When berndtite (tin(IV) sulfide) (No. 164) ((0001) in-plane biaxial strain of -0.5%) is calculated with PBEsol on HSE06 bands + SOC, the electron mobility at 300 K (mean over directions) is 70.14 cm²/(V s), the electron mobility at 300 K (in the strained plane, on average) is 75.83 cm²/(V s), the electron mobility at 300 K (normal to the strained plane) is 58.77 cm²/(V s), the hole mobility at 300 K (mean over directions) is 14.42 cm²/(V s), the hole mobility at 300 K (in the strained plane, on average) is 5.826 cm²/(V s) and the hole mobility at 300 K (normal to the strained plane) is 31.60 cm²/(V s). Experimentally, unstrained SnS2 (P-3m1) has an electron mobility of 50 cm²/(V s) (single crystal).